rock-salt MgO, Sc substituting for Mg adjacent to Ti substituting for Mg, charge 0, spin 3/2, about C2v symmetry, nucleus: O with 5 Mg at 2.03 to 2.11 Å and 1 Ti at 2.21 Å, 2.21 Å from the atom with the most spin, mean of 2 alike by r2SCAN on HSE06 geometries → CQ(¹⁷O) -0.23 MHz, Voronoi spin population of the atom 0.060 electrons
m-HfO2, Ca substituting for Hf adjacent to W substituting for Hf, charge -1, spin 1/2, about C1 symmetry, nucleus: O with 1 W at 1.90 Å, 1 Hf at 2.07 Å and 1 Ca at 2.38 Å, 1.9 Å from the atom with the most spin by DD-PBE0 on HSE06 geometries (remark: the sign means little, as η is near 1) → CQ(¹⁷O) -3.07 MHz
HfSiO4 (space group I41/amd), F substituting for O adjacent to Y substituting for Hf, charge -1, spin 1/2, about Cs symmetry, nucleus: O with 1 Si at 1.64 Å and 2 Hf at 2.12 to 2.18 Å, 2.88 Å from the atom with the most spin by r2SCAN on HSE06 geometries (remark: this charge is never the stable one) → CQ(¹⁷O) -2.53 MHz, Voronoi spin population of the atom 0.067 electrons
zircon-type ZrSiO4, O vacancy adjacent to a H interstitial, charge 0, spin 1/2, about Cs symmetry, nucleus: O with 1 Si at 1.63 Å and 2 Zr at 2.18 to 2.20 Å, 2.18 Å from the atom with the most spin by HSE06 hybrid DFT (remark: this charge is never the stable one; the sign means little, as η is near 1) → CQ(¹⁷O) 2.93 MHz, η 0.99
sapphire (Al2O3), F substituting for O adjacent to Ge substituting for Al, charge +1, spin 1/2, about C1 symmetry, nucleus: O with 3 Al at 1.85 to 1.99 Å and 1 Ge at 1.89 Å, 1.89 Å from the atom with the most spin by r2SCAN on HSE06 geometries (remark: this charge is never the stable one) → CQ(¹⁷O) 3.16 MHz, Voronoi spin population of the atom 0.111 electrons
HfZrO4 (space group Pc), Y on Zr's site next to a vacancy of O, polar orthorhombic phase, Hf and Zr in alternate (001) planes, charge +2, spin 1/2, on the O site with 1 Hf and 2 Zr at a mean 2.11 Å, about C1 symmetry, nucleus: O with 2 Hf at 2.03 to 2.19 Å and 1 Zr at 2.15 Å, 4.97 Å from the atom with the most spin by r2SCAN on HSE06 geometries → CQ(¹⁷O) 1.48 MHz, Voronoi spin population of the atom 0.033 electrons
beta-Ga2O3 (space group C2/m), Sr substituting for Ga, charge +1, spin 1, on the Ga site with 6 O at a mean 2.00 Å, about Cs symmetry, nucleus: O with 3 Ga at 1.87 to 2.08 Å, 2.36 Å from the atom with the most spin, mean of 2 alike by r2SCAN on HSE06 geometries (remark: a lower, rearranged state exists; the sign means little, as η is near 1) → CQ(¹⁷O) 3.23 MHz
monoclinic ZrO2 (space group P21/c), C substituting for O adjacent to La substituting for Zr, charge 0, spin 1/2, on the O site with 4 Zr at a mean 2.21 Å, about C1 symmetry, nucleus: O with 4 Zr at 2.20 to 2.24 Å, 2.72 Å from the atom with the most spin by r2SCAN on HSE06 geometries → CQ(¹⁷O) 0.67 MHz, Voronoi spin population of the atom 0.013 electrons
wurtzite ZnO (space group P63mc), Ru on Zn's site, charge 0, spin 2, about Cs symmetry, nucleus: O with 4 Zn at 1.96 to 1.98 Å, 5.0 Å from the atom with the most spin, mean of 4 alike by r2SCAN on HSE06 geometries (remark: the sign means little, as η is near 1) → CQ(¹⁷O) 0.27 MHz
α-quartz SiO2 (space group P3221), C substituting for O adjacent to S substituting for O, charge +1, spin 1/2, about C1 symmetry, nucleus: O with 2 Si at 1.61 to 1.62 Å, 2.69 Å from the atom with the most spin by r2SCAN on HSE06 geometries → CQ(¹⁷O) -4.77 MHz, Voronoi spin population of the atom 0.028 electrons
rutile TiO2 (space group P42/mnm), Ir on Ti's site, charge +3, spin 1, about D2h symmetry, nucleus: O with 3 Ti at 1.94 to 2.00 Å, 4.56 Å from the atom with the most spin, mean of 8 alike by PBEsol on HSE06 geometries (remark: the ground state is unsure; the sign means little, as η is near 1) → CQ(¹⁷O) -1.00 MHz
bixbyite In2O3 (space group Ia-3), W on In's site next to a vacancy of In, charge +1, spin 1/2, on the In site with 6 O at a mean 2.18 Å and the In site with 6 O at a mean 2.19 Å, about C1 symmetry, nucleus: O with 4 In at 2.16 to 2.22 Å, 2.66 Å from the atom with the most spin by r2SCAN on HSE06 geometries (remark: this charge is never the stable one; the sign means little, as η is near 1) → CQ(¹⁷O) -1.53 MHz